Computed values

Task: estimate the PBEsol ΔSCF on r2SCAN geometries result for the tantalum-nitrogen pair (Ta_Hf–N_O) in ordered Hf0.5Zr0.5O2 (space group Pc) (polar orthorhombic phase, Hf and Zr in alternate (001) planes, charge -2, on the O site with 2 Hf at 2.13 to 2.25 Å and 2 Zr at 2.13 to 2.26 Å, atom: Ta with 1 N at 1.98 Å and 5 O at 2.06 to 2.23 Å, part of the defect) (remark: such values missed their lab check, which had only other elements; the frozen core may make Ta's shifts 10 to 20% too large).
Answer: Ta 4f XPS chemical shift vs. Ta on the Hf site (q = +1) -2.60 eV

Task: estimate the LAK ΔSCF on r2SCAN geometries result for a Ta atom (bonded to 5 N at 2.22 to 2.28 Å; 1.8 Å from the defect's centre; 4.4 Å into the electrode from the electrode's outer plane) at an N vacancy (4.4 Å into the electrode from the electrode's outer plane) in a stack of a-Al2O3 between two TaN(001) contacts (4.8 extra O/nm²) (remark: atoms' shifts narrowly missed their lab check; one small model of the interface; the stack has a lower, rebuilt form).
Answer: ΔBE (Ta 4f, same atom, with defect minus without) -0.71 eV

Q: What does HSE06 ΔSCF on r2SCAN geometries give for the tantalum-nitrogen pair (Ta_W–N_S) in 2H-tungsten disulfide (space group P63/mmc) (2H polytype, at the measured lattice, charge 0, atom: Ta with 1 N at 2.03 Å and 5 S at 2.45 to 2.48 Å, part of the defect) (remark: such values missed their lab check, which had only other elements; the frozen core may make Ta's shifts 10 to 20% too large)?
A: The Ta 4f XPS chemical shift vs. Ta on the W site (q = -1) is 0.50 eV.

Q: What does PBEsol ΔSCF on r2SCAN geometries give for La on Zr's site next to Ta on Zr's site in monoclinic ZrO2 (space group P21/c) (charge 0, atom: Ta with 7 O at 1.94 to 2.24 Å, part of the defect) (remark: such values missed their lab check, which had only other elements; the frozen core may make Ta's shifts 10 to 20% too large)?
A: The Ta 4f XPS chemical shift vs. Ta on the Zr site (q = +1) is -0.30 eV.

Task: estimate the LAK ΔSCF on r2SCAN geometries result for a Ta atom (bonded to 1 H at 1.78 Å, 2 O at 2.03 to 2.10 Å and 5 N at 2.25 to 2.44 Å; bonded to the added H; 0.5 Å outside the electrode's outer plane) at interstitial H (1.8 Å into the amorphous HfO2 from the electrode's outer plane) in a stack of amorphous HfO2 between TaN(001) electrodes with 4.8 more O per nm² (remark: atoms' shifts narrowly missed their lab check; one small model of the interface; the stack has a lower, rebuilt form).
Answer: ΔBE (Ta 4f, same atom, with defect minus without) -0.10 eV